optPBE-vdW gives a neutral Mg-on-In antisite (3-fold site) in Mg2La3In4 in C2/m (36-site supercell) a mean density of states in a window of roughly ±0.4 eV centred on EF of 0.704 states/eV per atom.